Computed values

Compound & Symmetry & Case & Theory & Remark & Result \\
\hline
TiMoS$_4$ & P$\bar{6}$m2, no. 187 & at 6 GPa & GFN1-xTB (tight binding) & - & total DOS at the Fermi energy 0.158 states/eV per atom \\
ScBiGa$_2$O$_6$ & R3, no. 146 & - & BLYP & - & m$_h$* (harmonic average over directions) 3.056 mₑ; G$_H$ 45.53 GPa; Hill-averaged Young's modulus 119.0 GPa; elastic constant C$_{11}$ 216.1 GPa; elastic constant C$_{12}$ 105.7 GPa \\
RuVO$_4$ & Cmmm, no. 65 & +1% biaxial strain in the (001) plane & GGA-PBEsol & - & average DOS within approximately ±0.2 eV of the Fermi level 0.549 states/eV per atom; strain energy 2.680 meV/atom; mean in-plane stress (negative in compression) 4.705 GPa \\
Ge$_2$SbInTe$_5$ & P3m1, no. 156 & - & HSE & - & theoretical energy band gap 0.38 eV \\
ZrNb5N6 & Cmmm & at 12 GPa & r²SCAN & - & average DOS within approximately ±0.4 eV of the Fermi level 0.413 states/eV per atom \\
Mn3GaN & Pm-3m & no spin & GGA-PBEsol & - & average DOS within approximately ±0.4 eV of the Fermi level 1.379 states/eV per atom; energy difference ΔE with respect to the ferromagnetically initialised state 102.9 meV per Mn atom \\
LuRe$_6$Sn$_6$ & P6/mmm, no. 191 & - & GGA-PBEsol & - & volume 18.4 A^3/atom \\
NaSn$_2$As$_2$ & R$\bar{3}$m, no. 166 & +1.5% biaxial strain in the (0001) plane & GGA-PBEsol & - & average DOS within approximately ±0.2 eV of the Fermi level 0.351 states/eV per atom; strain energy 3.573 meV/atom; mean in-plane stress (negative in compression) 1.417 GPa \\
cubic antiperovskite Ca$_3$SbN & - & +2% uniaxial strain along [110], other dimensions held & PET-OMat-S (machine-learned potential) & without LO-TO splitting & highest phonon wavenumber at q = 0 (without LO–TO splitting) 312 cm⁻¹ \\
BaSrZr$_2$O$_6$ & P4/mmm, no. 123 & - & MS2 & - & m$_e$* 0.51 mₑ \\
In$_2$ClBr & P4/mmm, no. 123 & - & GGA-PBE & without LO-TO splitting & highest phonon wavenumber at q = 0 (without LO–TO splitting) 126 cm⁻¹ \\
Zn2SnGeO6 & R3 & +1.6% biaxial strain in the (0001) plane, other dimensions held & GGA-PBEsol & doubtful & m$_h$* (harmonic average over directions) 3.237 mₑ \\